We ran LAK ΔSCF on r²SCAN geometries on the O atom (of those within 4 Å) whose 1s level changes most at an O vacancy holding one H (charge -1; with two electrons trapped on metals) in a-In–Ga–Zn–O with cation ratio In:Ga:Zn = 1:4:1 (remark: not checked against measurements; a learned potential made the glass; some sites may ionize in a larger cell; some sites include a lasting rearrangement of the glass; most sites are probably less stable than at charge +1) and found that its scatter (1σ) of the core-level O 1s binding-energy shift (over 26 sites) is 0.52 eV.
We ran r²SCAN ΔSCF on a hydroxyl's O at interstitial H (charge -1; with two electrons trapped on metals) in amorphous InZnO_x (In/Zn = 1/3) (remark: a learned potential made the glass; most sites may ionize in a larger cell; most sites include a lasting rearrangement of the glass; most sites are probably less stable than at charge +1) and found that its scatter (1σ) of the core-level O 1s binding-energy shift (over 29 sites) is 0.43 eV.